compound & space group & system & functional & remark & result \\
\hline
F solute at the Σ9 (114)[1-10] STGB in bcc W & - & 1.17 solute atoms per nm² & DFT-PBEsol & the same calculation in r2SCAN missed its lab check & most negative segregation energy among the sites, from the most stable site in bulk W (negative = attractive) -3.27 eV \\
Al(CH3)I2 on the Al/Cu-terminated (101) facet of the θ phase of CuAl2 & - & - & RPBE//rev-vdW-DF2 & the same calculation in rev-vdW-DF2 missed its lab check on binding energies; some starts fell apart, so it may be short-lived & adsorption Gibbs free energy ΔG_ads(T, p) at T = 200 °C and p = 10 Pa, harmonic approximation 0.63 eV; adsorption Gibbs free energy ΔG_ads(T, p) at T = 300 °C and p = 10 Pa, harmonic approximation 0.90 eV; adsorption Gibbs free energy ΔG_ads(T, p) at T = 400 °C and p = 10 Pa, harmonic approximation 1.17 eV \\
Be-Si co-doped wurtzite AlN with 8.33% Be and 8.33% Si on the cation sites & - & stress-free, one quasi-random Al40Be4Si4N48 cell, uniform polarization reversal through the layered hexagonal structure & DFT (LDA) & the same calculation in r2SCAN+rVV10 missed its lab check; real films switch at far lower fields & E_c,int from the path's maximum slope, forward direction 27.0 MV/cm; intrinsic coercive field from the maximum slope of the switching path, backward 27.4 MV/cm \\
β-silicon nitride & P63/m & nearest-neighbor Hf_Si–P_Si pair, charge +1, atom: N with 1 P at 1.60 Å, 1 Si at 1.73 Å and 1 Hf at 2.04 Å, 1.6 Å from the defect & PBEsol ΔSCF on r²SCAN geometries & such values missed their lab check & nitrogen 1s core-electron binding energy minus its value at the same site in the defect-free lattice 0.67 eV; ΔE_B(N 1s) relative to the perfect-crystal N site average 0.38 eV \\
oxygen vacancy in amorphous indium–aluminum–zinc oxide (In:Al:Zn atomic ratio 3:1:2) & - & mean over 3 sites with 2 In + 1 Zn around the O site & hybrid DFT (HSE06) & a learned potential made the glass; not checked against measurements; the RPA puts such levels lower in energy; some of its traps are shallow in r2SCAN, and may ionise in a larger cell & trap depth E_c − E_t (+2/0) -0.21 eV; (+2/0) charge transition level below the conduction band minimum, after any downhill hop in each charge state -0.33 eV; +2/0 thermodynamic charge-state transition level below the conduction band minimum, one site for both charges -0.04 eV \\
Si2N2O & Cmc21 & Mn on Si's site, charge -2, spin 5/2, about C1 symmetry, nucleus: O with 1 Si at 1.56 Å and 1 Mn at 1.92 Å, 1.92 Å from the atom with the most spin & hybrid DFT (HSE06) & - & oxygen-17 hyperfine interaction tensor eigenvalue closest to zero -4.78 MHz; ¹⁷O A-tensor eigenvalue of intermediate magnitude -5.13 MHz; ¹⁷O principal hyperfine coupling constant (largest in magnitude) -6.94 MHz; core-polarisation term of the isotropic ¹⁷O HFCC 1.40 MHz \\
the gas-phase ligand exchange MoO2I2 + Al(N(CH3)2)3 → MoO2(N(CH3)2)I + Al(N(CH3)2)2I & - & - & ωB97M-V//ωB97X-D3(BJ) & - & Eckart tunnelling factor κ at 100 °C for the highest TS 1; Eckart tunnelling factor κ at 200 °C for the highest TS 1; Eckart tunnelling factor κ at 300 °C for the highest TS 1; Eckart tunnelling factor κ at 400 °C for the highest TS 1 \\
[Rh(C2H8N2)(H2O)4]³⁺ dissolved in water & - & octahedral, singlet, ligand bound by 2 amine N; ligand, in any protonation state: ethylenediamine & B3LYP-D4/C-PCM with no outer waters & - & O–H bond length for the most positively charged H 0.975 Å; zero-point vibrational energy (ZPVE) 584.1 kJ mol⁻¹; ligancy of Rh 6 \\
magnesia & - & nearest-neighbor N_O–V_O pair, charge +2, spin 1/2, about C2 symmetry, nucleus: Mg with 5 O at 2.03 to 2.11 Å and 1 N at 2.19 Å, 2.19 Å from the atom with the most spin, mean of 2 alike & r²SCAN on HSE06 geometries & the isotropic part lacks core polarization & ²⁵Mg isotropic hyperfine coupling constant -3.18 MHz; axial component b of the ²⁵Mg hyperfine tensor (A_∥ = A_iso + 2b) -1.88 MHz \\
amorphous ternary oxide containing indium and zinc in a mole ratio of 5 to 1 & - & O atom (bonded to 3 In and 1 Zn; 2.34 Å from the defect) at an O vacancy holding two H (charge +2; as one H on metal and a hydroxyl; the missing O was bonded to 3 In; nearest metals In at 2.0 Å, In at 2.1 Å, In at 2.3 Å, Zn at 3.4 Å and In at 3.6 Å) & DFT (r2SCAN) & not checked against measurements; a learned potential made the glass; without the cell's charged background, about 0.2 eV higher per unit of positive charge; with the core hole its sign may differ & initial-state ΔBE(O 1s) vs. the O mean in the defect-free film -0.10 eV; initial-state chemical shift of the O 1s XPS binding energy from the same atom's defect-free value 0.23 eV \\
a single Bi adatom on Os(0001) & - & - & transition-state theory on r²SCAN+rVV10 & this method missed its lab check on barriers; only a scale, as the barrier is under 3 kT & single-path hopping rate in the most favourable direction at 400 °C 7e+10 s⁻¹ \\
zinc-blende GaP & F-43m & I on P's site & DD-RSH-CAM & - & nearest-neighbour distance d_NN of I (neighbour: Ga), charge +1 2.74 Å; I off-site displacement, q = +1 0.22 Å; nearest-neighbour distance d_NN of I (neighbour: Ga), charge 0 2.74 Å; I off-site displacement, q = 0 0.34 Å \\
Si–Si bond cleavage by aqueous NH2O⁻ at the (100)-like Si(OH)2-Si edge site of the H-terminated Si10 cage cluster & - & 3 further explicit waters, etchant at 1 mol/L, associative path & PBE0-D3(BJ)/SMD//B3LYP-D4 & this method missed its lab check & Gibbs free energy of association of the separated reactants into the reactant complex at 25 °C -35.5 kJ mol⁻¹; free energy of the Si–O bond-forming transition state TS1 relative to the isolated reactants at 25 °C 15.5 kJ mol⁻¹; ΔG of the first intermediate (adduct) vs. separated reactants at 25 °C -3.4 kJ mol⁻¹; Gibbs free energy change at 25 °C from the separated reactants to the second intermediate, with the bond broken and a new group bonded to the central atom -32.4 kJ mol⁻¹; Gibbs free energy of TS3 (H transfer) relative to the separated reactants at 25 °C -9.1 kJ mol⁻¹; free energy of the product complex with respect to the isolated reactants at 25 °C -76.7 kJ mol⁻¹ \\
amorphous HfO2 on amorphous InGa3Zn2O8 & - & In atom (bonded to 3 O at 2.08 to 2.16 Å and 1 N at 2.16 Å; bonded to the added N; 6.0 Å into the amorphous InGa3Zn2O8 from the other interface) at an O vacancy with added N (charge -1; 6.2 Å into the amorphous InGa3Zn2O8 from the interface) in a stack & HSE06 ΔSCF & atoms' shifts narrowly missed their lab check; one small model of the interface; includes a wider rearrangement of the stack & In 3d binding energy shift relative to the average inside the defect-free amorphous InGa3Zn2O8 -0.07 eV \\
reaction Hf(CH3O)(MeCp)2(CH3)* → Hf(CH3O)(MeCp)(CH3)* + (MeCp)* on Si-terminated HfSi(210) (axes b < c < a) & - & - & RPBE//rev-vdW-DF2 & DFT didn't follow the whole path; the reactant is unbound in this method, so this means little & activation energy from the adsorbed reactant 1.01 eV \\
amorphous HfO2 with 6.7 F per nm² & - & C atom (bonded to 2 C and O) of intact adsorbed hexafluoroacetylacetone (enol), coverage 0.84 per nm² & HSE06 ΔSCF on r²SCAN+rVV10 geometries & not checked against measurements; one small patch, and a learned potential made the glass; the surface is metastable, as it has a lower form; a bond of the surface opens & relative C 1s binding energy (zero at C bonded to O and 2 C in Hhfac vapour, 1.23, 1.43 and 1.54 Å from the neighbouring heavy atoms) -1.80 eV \\
tetragonal molybdenum disilicide & I4/mmm & vacancy-mediated migration of Cd, on Si's site, paired with a vacancy of Si & DFT (r2SCAN) & not checked against measurements; activation energies built on it missed their lab check & E_m in the (001) plane 0.82 eV; upper bound on the 3D migration barrier 1.78 eV; highest transition-state energy among the impurity hops, referenced to the ground-state impurity–vacancy complex 0.37 eV \\
hydroxylated ZrO2(001) of the monoclinic phase, with 7.5 bridging OH groups per nm² & - & reaction O-H* + ZnEt2 → O-ZnEt* + C2H6 (first ligand exchange), 1.07 nm² cell & r²SCAN+rVV10 & - & vibrational zero-point contribution to the energy barrier from the adsorbed state -0.10 eV; ΔE_ZPE of the TS, referenced to infinitely separated reactants -0.10 eV; zero-point vibrational energy (ZPVE) correction to the adsorption energy prior to reaction 0.00 eV; ΔZPE (separated reactants → separated products) 0.01 eV \\
adsorbate-free Cu(111) & - & reaction TaCl5 → TaCl4* + Cl* (dissociative adsorption), 0.88 nm² cell & transition-state theory on r²SCAN+rVV10 & this method missed its lab check on barriers & log10 of the rate coefficient in s⁻¹ for crossing the barrier out of the adsorbed state at 100 °C 9.8; log10 of the rate coefficient in s⁻¹ for crossing the barrier out of the adsorbed state at 200 °C 10.3; log10 of the rate coefficient in s⁻¹ for crossing the barrier out of the adsorbed state at 300 °C 10.7; log10 of the rate coefficient in s⁻¹ for crossing the barrier out of the adsorbed state at 400 °C 11.0 \\
gas-phase conversion of Hf(N(CH3)2)4 to Hf(N(CH3)2)3(SiHCl2) by SiH2Cl2 with elimination of HN(CH3)2 & - & - & PBE0-D3(BJ)//ωB97X-D3(BJ) & not checked against measurements & ΔH_rxn at 298 K 50.1 kJ mol⁻¹ \\
gallium(III) arsenide & - & nearest-neighbor Be_Ga–Sn_Ga pair, charge 0, Cs symmetry, local vibrational mode: the highest of 3 & PBEsol at r²SCAN's lattice & - & ω_harm (64-site cell, 1 k-point) 498 1/cm \\
α-aluminium oxide & - & nearest-neighbor La_Al–Zr_Al pair, in its lowest form at each charge & DFT (r2SCAN) & not checked against measurements & ΔV_rel (q = +1, E_F = E_V) 29.3 Å³; ΔV_rel (q = +1, E_F = E_C) 37.3 Å³; slope of defect formation energy vs. (001) biaxial tensile strain, charge state +1, Fermi level at VBM -838 meV/%; slope of defect formation energy vs. tensile strain, uniaxial stress along [100], charge +1, Fermi level at the valence band edge -296 meV/% \\
cubic Ru1 Ti1 & Pm-3m & Sc_Ru, rich limits set by the pure elements or spontaneous vacancies, ignoring other compounds & RPBE on r²SCAN geometries & not checked against measurements; may not be converged with the cell's size & Sc impurity formation energy in the Ru-rich limit, referenced to bulk Sc 2.54 eV; Sc impurity formation energy in the Ti-rich limit, referenced to bulk Sc 1.06 eV \\
Si0.5Ge0.5(100)-(2×1) slab whose dimer atoms each carry one Cl & - & surface Si atom (bonded to 2 Si and Ge, and to Cl of the adsorbate; 3.4 Å below the adsorbate-free surface's top heavy atom) beside reacted Cl2 (split into 2 × Cl (on Si)), coverage 0.82 per nm² & r²SCAN+rVV10 & one random arrangement of the alloy; other products may be lower & smallest bonded Si–Si distance 2.33 Å; maximum Si–Si bond length 2.42 Å; Si–Ge bond length 2.41 Å; r(Si_surf–Cl_ads) 2.11 Å \\
HZO & Pc & nearest-neighbor N_O–Y_Hf pair, polar orthorhombic phase, Hf and Zr in alternate (001) planes, charge 0, on the O site with 2 Zr at 2.04 to 2.16 Å and 1 Hf at 2.13 Å, atom: Zr with 6 O at 2.06 to 2.25 Å and 1 N at 2.15 Å, 2.2 Å from the defect & HSE06 ΔSCF on r²SCAN geometries & such values missed their lab check, which had only other elements & E_B(Zr 3d) − E_B(Zr 3d, perfect crystal) -0.36 eV \\
polar orthorhombic (Pca21) ZrO2 with Lu on 6.25% of the cation sites and compensating vacancies on 1.56% of the O sites & - & (111) film at +2% biaxial strain, one quasi-random Zr30Lu2O63 cell, uniform polarization reversal with the polar and spacer layers swapping roles & r²SCAN+rVV10 & this method missed its lab check; real films switch at far lower fields & E_c,int from the path's maximum slope, forward direction 5.1 MV/cm; intrinsic coercive field from the maximum slope of the switching path, backward 4.0 MV/cm \\
tetragonal hafnium orthosilicate & I41/amd & Ni_Hf, charge 0, spin 1, about C1 symmetry, nucleus: O with 1 Si at 1.61 Å, 1 Ni at 2.02 Å and 1 Hf at 2.08 Å, 2.02 Å from the atom with the most spin & DD-PBE0 on HSE06 geometries & - & isotropic part of the ¹⁷O hyperfine tensor -19.9 MHz; ¹⁷O anisotropic HFCC A_aniso (A∥ = A_iso + 2A_aniso) -5.59 MHz; nuclear quadrupole coupling constant of ¹⁷O -3.24 MHz; Voronoi spin population of the atom 0.050 electrons \\
bare Al(111) substrate & - & ordered monolayer of the phosphonic acid C10H6F17O3P (R-PO(OH)2 → RPO3H* + ½ H2, R = 1H,1H,2H,2H-perfluorodecyl), 2.42 molecules per nm², 1 per cell & rev-vdW-DF2 & this kind of calculation missed its lab check & monolayer thickness d between the uppermost atoms of the uncoated substrate and of the molecules, neglecting H 11.6 Å \\
hexagonal pentatitanium trisilicide & P63/mcm & N_i, most stable site, N next to 6 Ti & DFT (r2SCAN) & - & nearest N–Ti separation 2.16 Å; distance between the N atom and the closest Ti site of the perfect lattice 2.26 Å \\
amorphous ternary oxide containing indium and zinc in a mole ratio of 1 to 3 & - & O atom (bonded to 2 In and 2 Zn; 2.86 Å from the defect) at an O vacancy holding one H (charge -1; as H on metal; the missing O was bonded to 2 In and 2 Zn; nearest metals Zn at 1.9 Å, In at 1.9 Å, Zn at 2.1 Å, In at 2.4 Å and Zn at 2.7 Å) & DFT (r2SCAN) & such values missed their lab check; a learned potential made the glass; it may ionize in a larger cell; metals trap two of the electrons, and in HSE06 such forms are almost never as stable as charge +1 & ¹⁷O quadrupolar coupling constant C_Q 2.10 MHz; electric-field-gradient (EFG) asymmetry η 0.76 \\
orthorhombic iridium monosilicide & Pnma & Re_i & optB86b-vdW on r²SCAN geometries & not checked against measurements & solution energy of Re relative to bulk Re 2.77 eV \\
attack of HCl on Sn(OH)3-OSn(OH)2CH3 (a cluster representing a tin-oxo resist) that breaks the Sn–O bond in water & - & 3 further explicit waters, etchant at 1 mol/L, its parts already together, a path on which the metal first binds the new group & PBE0-D3(BJ)/SMD//B3LYP-D4 & this method missed its lab check; includes the metal's uptake of water; the metal may hold too few waters; forms with a further bridge, which can be much lower, were left out & Gibbs free energy of association of the separated reactants into the reactant complex at 25 °C -58.1 kJ mol⁻¹; free energy of the Sn–Cl bond-forming transition state TS1 relative to the isolated reactants at 25 °C -23.6 kJ mol⁻¹ \\